Crystal	Space group	System	Functional	Remark	Result	expt.
cubic CaLaCuGa	F4̄3m	(110) slab, 10.2 Å thick layer	DFT (r2SCAN)	-	surface energy per unit area 0.80 J m⁻²	-
monoclinic CdZn₄Se₂Te₃	Cm	neutral selenium vacancy (VSe) (next to 1 Cd and 3 Zn), 30-site supercell	DFT (r2SCAN)	-	calculated largest spacing between adjacent energy levels near the Fermi level 1.691 eV; calculated energy gap between occupied and unoccupied states 1.691 eV	-
hexagonal WSi2	P6222	Fe substituting for W, 1 in 9	PET-OMat-S (machine-learned potential)	-	substitutional energy 0.70 eV	-
cubic Mn₃Ir	Pm3̄m	(111) slab, 6.2 Å thick layer	DFT-PBEsol	doubtful	calculated Eg 0.00 eV	bulk Mn3Ir (L12 (AuCu3 type), Pm-3m): band gap = 0 eV (metallic, no gap)